We ran MACE-MPA-0 (machine-learned potential) on orthorhombic Ta2W2Mo [Fmm2] (-1.6% uniaxial strain along [001]) and found that its volume per atom is 17 Å3/atom.
When Ru3Fe3S8 [R-3m] is calculated with DFT (PBE), the net magnetic moment μ is 0.4 μB per atom.
We ran PBE+D3(BJ) on rhombohedral NbReS2Se2 [R3m] (at 1 GPa) and found that its density of electronic states g(E) within roughly 0.2 eV on either side of the Fermi level is 0.550 states/eV per atom.
When a free-standing 2D crystal of Bi2InSbS6 is calculated with HSE06@PBE, the calculated energy gap is 1.6 eV.
When CsPbBrCl2 [P4/mmm] (+2.25% uniaxial strain along [001], other dimensions held) is calculated with PET-MAD-S 1.6 (machine-learned potential), the elastic strain energy is 2.775 meV/atom and the σ_uniaxial (tensile > 0) is 1.001 GPa.
We ran PBE+D3(BJ) on WVS4 [P-6m2] (on the lattice of WMoS4) and found that its net magnetic moment μ is 0.1 μB per atom.
When GeSi2N4 [Imma] (-0.8% biaxial strain in the (001) plane) is calculated with HSE06@PBE, the calculated direct band gap is 3.071 eV.
We ran DFT (PBE) on orthorhombic MgZn2O3 [Cmc21] (-1% biaxial strain in the (010) plane) (remark: doubtful) and found that its direction-averaged hole mass mh (harmonic mean) is 0.831 mₑ.
When CoNi [P4/nmm] is calculated with DFT (PBEsol), the volume per atom is 10 Å3/atom.
When rhombohedral NbV2MoS6 [R3] is calculated with optB86b-vdW (remark: doubtful: it includes the strain energy of another functional's geometry), the formation energy from the elements is -1.0 eV per atom.
We ran DFT-LDA on K2TaBiO6 [Pm] (on the lattice of K2TaNbO6) and found that its density of electronic states g(E) within roughly 0.2 eV on either side of the Fermi level is 0.100 states/eV per atom.
When hexagonal MgSiN2 [P-6m2] is calculated with PBE+D3(BJ), the electronic DOS g(EF) is 0.700 states/eV per atom and the mean Fermi velocity ⟨vF⟩ is 1.724 10⁵ m/s.